α-cristobalite SiO$_2$(101) with a single-silanol density of 4.9 nm⁻², band of the O-H stretch of hydrogen-bonded OH bonded to Si (one mode per cell) at the reacting site after the step O-HfCl2(OH)* + H2O → O-HfCl(OH)2* + HCl (earlier: HfCl4 binds at O-H and loses Cl as HCl, then H2O replaces the grafted group's Cl with OH, releasing HCl), 1.6 nm² cell | rev-vdW-DF2 (remark: the product may have lower forms) | mean length of the stretching bonds 0.994 Å
β-Si$_3$N$_4$(0001) with surface densities of 6.0 nm⁻² for NH$_2$ and 6.0 nm⁻² for NH, band of the free N-H stretch of hydrogen-bonded NH2 bonded to Hf and Si (the higher in wavenumber of 2 such; one mode per cell) at the reacting site after the step N-HfCl(NH2)2* + NH3 → N-Hf(NH2)3* + HCl (earlier: HfCl4 binds at N-H and loses Cl as HCl, then NH3 replaces the grafted group's Cl with NH2, releasing HCl (twice)), 1.5 nm² cell | rev-vdW-DF2 (remark: the product may have lower forms) | mean length of the stretching bonds 1.021 Å
otherwise H-covered Si(111), band of the antisymmetric B-H stretch of BH2 bonded to Si (one mode per cell) at the reacting site after the step BH3(g) → BH2* + H* (at two neighbouring top atoms (bare Si and bare Si)), 1.2 nm² cell | rev-vdW-DF2 (remark: the product may have lower forms) | mean length of the stretching bonds 1.202 Å
clean Mo(110) surface, band of the C-H stretch of CH bonded to two C and two Mo (4 modes per cell) at the reacting site after the step RuCp2 → Ru(C5H5)* + C5H5*, 1.1 nm² cell | DFT-PBEsol (remark: the product may have lower forms) | mean length of the stretching bonds 1.099 Å
amorphous InGaZnO$_4$ with 6.9 OH/nm², band of the Ga-O stretch of OH bonded to Ga (one mode per cell) at the reacting site after the step O-SiH2(NHtBu)* + H2O → O-SiH2(OH)* + tBuNH2 (earlier: SiH2(NHtBu)2 binds at O-H and loses NHtBu as tBuNH2), 1.2 nm² cell | DFT-PBEsol (remark: one small patch, and a learned potential made the glass; the product may have lower forms) | mean length of the stretching bonds 1.827 Å
bare monoclinic HfO2(-111), band of the antisymmetric Hf-O stretch of O bonded to four Hf (one mode per cell) at the reacting site after the step HfCl3* → HfCl2* + Cl* (earlier: HfCl4 dissociates at its bond to Cl), 1.3 nm² cell | r²SCAN+rVV10 (remark: the product may have lower forms) | mean length of the stretching bonds 2.104 Å | Cartesian force constant between the bond's two atoms (along the bond) 7.5 eV/Å²
bare W(110), band of the Mo-C stretch of C bonded to Mo and O (mixed with the skeletal bend at C bonded to Mo and O; 2 modes per cell) at the reacting site after the step Mo(CO)6 → Mo(CO)5* + CO*, 1.1 nm² cell | r²SCAN+rVV10 (remark: the product may have lower forms) | mean length of the stretching bonds 2.048 Å | Cartesian force constant between the bond's two atoms (along the bond) 6.1 eV/Å² | share of the named motion in the band 31 %
hydroxylated α-Al$_2$O$_3$(0001) slab bearing 15.3 bridging OH per square nanometer of surface, band of the O-H stretch of hydrogen-bonded OH bonded to two Al (one mode per cell) at the reacting site after the step O-H* + Ru(EtCp)2 → O-Ru(EtCp)* + EtCpH, 1.4 nm² cell | rev-vdW-DF2 (remark: the product may have lower forms) | mean length of the stretching bonds 0.973 Å